## tin germanide SnGe3 (R-3), (11-20) surface, 10.3 Å thick film
HISS results
remark: doubtful: it includes the strain energy of another functional's geometry
surface energy γ: 0.76 J/m²

## Cs2PbBrI3 (Immm), (001) surface, 9.5 Å film
hybrid DFT (HSE06) results
surface energy γ: 0.06 J/m²

## HfCoSi (I4/mmm), (100) surface, 9.2 Å film
DFT (r2SCAN) results
surface energy γ: 2.64 J/m²

## (001)-oriented Ni2SeTe2 surface (P-1), 5.0 Å thick film
DFT-PBEsol results
surface energy γ: 0.33 J/m²

## lanthanum indium nitride La6In2N (Fm-3m), (111) surface, 17.5 Å thick film
DFT-PBEsol results
surface energy γ: 0.83 J/m²

## (100)-oriented intermetallic FeCo5Ni2 surface (I4/mmm), 8.7 Å thick film
r2SCAN+rVV10 results
remark: doubtful: it includes the strain energy of another functional's geometry
surface energy γ: 2.77 J/m²

## (110)-oriented intermetallic BaPdCuGa2 surface (P4/nmm), 6.5 Å thick film
hybrid DFT (HSE06) results
remark: doubtful: it includes the strain energy of another functional's geometry
surface energy γ: 0.72 J/m²

## barium zinc oxide BaZnO2 (Pna2_1), (100) surface, 9.5 Å thick film
HISS results
remark: doubtful: it includes the strain energy of another functional's geometry
surface energy γ: 0.51 J/m²